First-principles data

compound & system & functional & remark & result \\
\hline
Al_Hf–V_O pair at the 180° (010) DW in polar o-phase HfO2 (Pca2_1) & tetragonal mode unflipped at the wall, zero polar-layer shift, total defect charge +1, sites (0, 0, 0) and (0.25, -0.25, 0.25) of the nonpolar prototype cell, 3-fold O site, areal pair density 1/(53 Å²) & r²SCAN+rVV10 & not checked against measurements; the defect partly reverses its neighbours; the wall slides freely from some places; uncorrected for its images' field, which can attract the wall & defect binding energy at the domain wall, where positive values favor binding 0.400 eV \\
Sr_Hf–V_O pair at the 180° (010) DW in polar o-phase HfO2 (Pca2_1) & tetragonal mode unflipped at the wall, zero polar-layer shift, total defect charge 0, sites (0, 0, 0) and (0.25, -0.25, 0.25) of the nonpolar prototype cell, 3-fold O site, areal pair density 1/(53 Å²) & r²SCAN+rVV10 & not checked against measurements; the defect partly reverses its neighbours; the defect changes its form as the wall passes; a layer can be half reversed, so the wall's places are only nominal & defect binding energy at the domain wall, where positive values favor binding 0.656 eV \\
Y_Zr–V_O pair at the 180° (100) DW in polar o-phase ZrO2 (Pca2_1) & with the tetragonal pattern reversed and the polar layers in register, charge +1, defect at (0, 0, 0) and (0.25, -0.25, 0.25) of the non-polar parent's cell, 3-fold O site, one defect per 51 Å² of wall & LDA on r²SCAN+rVV10 geometries & not checked against measurements; the defect changes its form as the wall passes; a layer can be half reversed, so the wall's places are only nominal; the wall slides freely from some places; the wall is held partway through a step, so it depends on the defects' spacing; uncorrected for its images' field, which can attract the wall & defect binding energy at the domain wall, where positive values favor binding 1.160 eV \\
Mg-for-Al and O-for-N co-substitution pair at the (10-10) 180° domain wall of wurtzite-structure AlN & zigzag 180° wall of IDB* type, supercell charge 0, defect coordinates (0.333, 0.667, 0), (0.333, 0.667, -0.5) in the cell of the non-polar parent, A = 93 Å² per defect & r²SCAN on r²SCAN+rVV10 geometries & not checked against measurements & defect binding energy at the domain wall, where positive values favor binding -0.029 eV; absolute difference in defect energy between the two domains 0.508 eV \\
C on the N site at the 180° domain boundary on the (21-30) plane in wurtzite AlN & IDB* inversion boundary, one kink per 2½ unit cells, kink-migration step, biaxial strain of -2% ⊥ P, defect charge q = -1, one defect per 81 Å² of boundary & r²SCAN+rVV10 & not checked against measurements; uncorrected for its images' field, which can attract the wall & defect binding energy at the domain wall, where positive values favor binding 0.015 eV; absolute difference in defect energy between the two domains 0.000 eV \\
Al-doped 180° (110) domain wall (Al on the Hf site) in the polar orthorhombic Pca2_1 phase of Hf0.5Zr0.5O2 & with the tetragonal pattern reversed and the polar layers in register, cations ordered in planes that alternate along c, charge -1, defect at (0.5, 0.5, 0) of the non-polar parent's cell, one defect per 74 Å² of wall & HSE06 on r²SCAN+rVV10 geometries & not checked against measurements; uncorrected for its images' field, which can attract the wall & defect binding energy at the domain wall, where positive values favor binding 0.125 eV; absolute difference in defect energy between the two domains 0.001 eV \\
O vacancy at the 180° domain wall on (100) in tetragonal PbTiO3 & a and b fixed to the SrTiO3 lattice, q = +2, defect site (0.5, 0.5, 0) in the paraelectric reference cell, 65 Å² of wall per defect & r²SCAN on r²SCAN+rVV10 geometries & not checked against measurements; the defect partly reverses its neighbours; uncorrected for its images' field, which can attract the wall & defect binding energy at the domain wall, where positive values favor binding 0.252 eV; absolute difference in defect energy between the two domains 0.002 eV \\
Ag in place of Li at the 180° domain wall on (11-20) in R3c LiNbO3 & the Y wall, charge 0, defect at (0.25, 0.25, 0.25) of the non-polar parent's rhombohedral cell, one defect per 82 Å² of wall & PBEsol on r²SCAN+rVV10 geometries & not checked against measurements & defect binding energy at the domain wall, where positive values favor binding 0.101 eV; absolute difference in defect energy between the two domains 0.001 eV \\
a vacancy of O at the 180° domain wall on (21-30) in wurtzite ZnO & an IDB* with a kink every 2½ cells, whose step moves those kinks, charge +2, one defect per 89 Å² of wall & r²SCAN on r²SCAN+rVV10 geometries & not checked against measurements; uncorrected for its images' field, which can attract the wall & defect binding energy at the domain wall, where positive values favor binding 0.242 eV; absolute difference in defect energy between the two domains 0.000 eV \\
Ti on the Al site at the 180° domain boundary on the (10-10) plane in wurtzite AlN & IDB* boundary (zigzag), defect carrying charge +1, sheet density of one defect per 93 Å² & HSE06 on r²SCAN+rVV10 geometries & not checked against measurements; uncorrected for its images' field, which can attract the wall & defect binding energy at the domain wall, where positive values favor binding 0.070 eV; absolute difference in defect energy between the two domains 0.000 eV \\
O on the N site at the 180° domain boundary on the (10-10) plane in wurtzite AlN & zigzag polarity inversion boundary (IDB*), -2% biaxial strain normal to [0001], defect charge +1 e, one defect for every 92 Å² of boundary & HSE06 on r²SCAN+rVV10 geometries & not checked against measurements; uncorrected for its images' field, which can attract the wall & defect binding energy at the domain wall, where positive values favor binding 0.159 eV; absolute difference in defect energy between the two domains 0.000 eV \\
Sc on the Al site at the 180° domain boundary on the (21-30) plane in wurtzite AlN & IDB* wall with one kink per 2.5 unit cells, moving by kink propagation, q = 0, wall area per defect 82 Å² & HSE06 on r²SCAN+rVV10 geometries & not checked against measurements & defect binding energy at the domain wall, where positive values favor binding 0.077 eV; absolute difference in defect energy between the two domains 0.000 eV \\